{"formula": "cadmium telluride", "sg": "F4̄3m", "case": "1/2[11̄0](111) slip, shuffle set, free-electron concentration of 10×10²⁰ cm⁻³", "xc": "r2SCAN", "remark": "not checked against measurements", "unstable stacking fault energy γ_usf with in-plane relaxation also allowed [mJ/m²]": 225, "fractional slip displacement at the energy maximum, with lateral as well as normal relaxation": 0.52}
{"formula": "amorphous InGaZnO₄ generated with a cooling rate of 3 K/ps", "case": "Ga atom (bonded to 4 O; 4.00 Å from the defect) at an O vacancy (charge 0; the missing O was bonded to 2 In, 1 Ga and 1 Zn; nearest metals Ga at 1.5 Å, Zn at 1.8 Å, In at 2.0 Å, In at 2.5 Å and Zn at 3.3 Å)", "xc": "r2SCAN", "remark": "not checked against measurements; a learned potential made the glass; with the core hole its sign may differ", "initial-state contribution to the Ga 1s binding energy shift from the average over Ga atoms in the defect-free film [eV]": -0.12, "defect-induced initial-state shift in the Ga 1s binding energy of the same atom [eV]": -0.11}
{"formula": "rearranged configuration of F-bearing a-HfO₂ after HF adsorption at 6.7 molecules/nm²", "case": "1.20 nm² surface cell", "xc": "r2SCAN+rVV10", "remark": "a rebuilt layer, which a real surface needn't reach; one patch of a glass that a learned potential made", "broken backbonds per supercell": 10}
{"formula": "polar orthorhombic (Pca21) ZrO2 with Gd on 6.25% of the cation sites and compensating vacancies on 1.56% of the O sites", "case": "(111) film at 0% biaxial strain, one quasi-random Zr30Gd2O63 cell, uniform polarization reversal with oxygen crossing the cation planes, through Pbcm", "xc": "HSE06 on r2SCAN+rVV10 geometries", "remark": "not checked against measurements", "polarization switching barrier [meV per formula unit]": 179.0}
{"formula": "RuO₄/Cl/Si₀.₅Ge₀.₅(100)-(2×1) with 1 ML Cl, i.e. one Cl per surface dimer atom", "case": "coverage 0.82 per nm², reacted: split into RuO2 (on Ge and Si), O (on Ge and Si) and O (on Si), 2 Ru-O bonds opened", "xc": "ωB97M-V//r2SCAN+rVV10", "remark": "not checked against measurements; one random arrangement of the alloy; other products may be lower", "adsorption energy of the reacted state relative to the gas-phase molecule (negative if exothermic) [eV]": -8.43}
{"formula": "free-standing 1T-SnS₂ monolayer with P at the Sn site", "xc": "r2SCAN+rVV10 + spin-orbit coupling", "remark": "such values missed their lab check", "E(0/-1) - E_VBM [eV]": 1.59, "E_CBM - E(0/-1) [eV]": 0.36, "(0/-1) charge transition level relative to the vacuum level [eV]": -5.52}
{"formula": "monoclinic (P21/c) HfO2 with Gd on 6.25% of the cation sites and compensating vacancies on 1.56% of the O sites", "case": "clamped to the polar phase's (111) plane at 0% biaxial strain, in its own lowest orientation, one quasi-random Hf30Gd2O63 cell", "xc": "HSE06 on r2SCAN+rVV10 geometries", "remark": "not checked against measurements; the monoclinic phase is strongly distorted; 4f levels left out", "calculated VBM–CBM gap (counting any defect levels) [eV]": 5.58}
{"formula": "gas-phase dissociative electron attachment e⁻ + InMe2(SMe) → InMe2 + SMe⁻", "xc": "PBE0-D3(BJ)//ωB97X-D3(BJ)", "remark": "not checked against measurements", "reaction threshold energy from thermochemistry at 0 K [eV]": 1.37}
{"formula": "bixbyite In2O3", "sg": "Ia-3", "case": "interstitial H next to interstitial O, charge 0, spin 1/2, about C1 symmetry, nucleus: O with 2 In at 2.13 to 2.18 Å and 1 O at 2.42 Å, part of the defect and with the most spin", "xc": "PBEsol on HSE06 geometries", "remark": "this charge is never the stable one", "isotropic ¹⁷O hyperfine constant A_iso [MHz]": -23.4, "b(¹⁷O) in A∥ = a + 2b [MHz]": -92.0, "eQV_zz/h at the ¹⁷O nucleus [MHz]": -10.2, "atomic spin population (Voronoi partitioning) [electrons]": 0.615}
{"formula": "gaseous PH2Br⁻", "case": "doublet, anion of: bromophosphine", "xc": "ωB97X-D3(BJ)", "harmonic normal-mode frequency no. 1 of 6 counted from the lowest [1/cm]": 140, "harmonic normal-mode frequency no. 2 of 6 counted from the lowest [1/cm]": 340, "harmonic normal-mode frequency no. 3 of 6 counted from the lowest [1/cm]": 398, "harmonic normal-mode frequency no. 4 of 6 counted from the lowest [1/cm]": 1121, "harmonic normal-mode frequency no. 5 of 6 counted from the lowest [1/cm]": 2430, "harmonic normal-mode frequency no. 6 of 6 counted from the lowest [1/cm]": 2437}
{"formula": "W(110) (clean surface)", "case": "surface W atom (bonded to 10 W, and to O of the adsorbate; 0.1 Å above the adsorbate-free surface's top heavy atom; one of 2 alike) beside intact adsorbed acetylacetone (enol), adsorption density 0.88 nm⁻²", "xc": "r2SCAN on r2SCAN+rVV10 geometries", "Bader atomic charge q(W) in the electronic ground state [e]": 0.28, "Bader charge on W in the core-hole state, including the charge of the hole [e]": -0.29, "range of initial-state W 4f7/2 core-level shifts among like atoms (max − min) [eV]": 0.11}
{"formula": "amorphous SiO₂ network averaging 1/6 OH group per Si atom (model stoichiometry Si₃₆O₇₅H₆)", "case": "reaction Si-OH + H2 → Si-H + H2O of one molecule with one Si-OH bond, at a 1.62 Å scissile bond chosen as representative, where the attacked silicon has 4 O ligands and the leaving oxygen binds 1 H and 1 Si at 124° to the bond", "xc": "rev-vdW-DF2 on r2SCAN+rVV10 geometries", "remark": "not checked against measurements; the glass is a bond-switching model", "relative energy ΔE of the reactant complex (free gas + empty glass = 0) [eV]": 0.09}
{"formula": "rutile TiO2 with 2 Al for Ti and 1 O vacancy in 16 formula units", "case": "lowest arrangement found, (001) film at -2% biaxial strain, space group Fmm2", "xc": "r2SCAN+rVV10", "remark": "not checked against measurements; the rutile cell can't hold a distortion that may lower it", "total-energy difference (strained minus stress-free cell) [meV per formula unit]": 26.5, "⟨σ_∥⟩ (tension positive) [GPa]": -7.2}
{"formula": "methylated a-SiO₂ slab modeling SiOCH, bearing 2.8 Si-CH₃ groups and 1.4 OH groups per nm²", "case": "RuO4 adsorbed on a full inhibitor layer of acetic acid (bound by AcOH + OH* → C2H3O2* + H2O; 0.7 per nm²), 1.45 nm² supercell, gas pressure 10 Pa", "xc": "transition-state theory on HSE06-D3(BJ)//r2SCAN+rVV10", "remark": "not checked against measurements; one patch of a glass that a learned potential made; the slab may have a lower form; with estimated vibrations", "log10 of the equilibrium fractional coverage by the intact molecule at 250 °C, ignoring reactions": -5.8}
{"formula": "Rh", "sg": "Fm-3m", "case": "Al on Rh's site", "xc": "r2SCAN", "remark": "the same calculation in PBEsol missed its lab check", "relaxation volume ΔV_rel [Å3]": -0.2, "formation energy sensitivity to equibiaxial tensile strain in the (111) plane, ∂E_form/∂ε [meV/%]": 5, "dE_f/dε (uniaxial stress ∥ [100], tensile ε > 0) [meV/%]": 1}
{"formula": "reaction RhCp(CO)2(g) + 2 Al(CH3)3(g) → RhAl(s) + AlCp(g) + 2/3 CH2CHCCH(g) + 2 CO(g) + H2(g) + 10/3 CH4(g)", "xc": "CCSD(T) with measured sublimation enthalpies and rev-vdW-DF2's formation energy of the solid", "298 K reaction enthalpy [eV]": -0.07}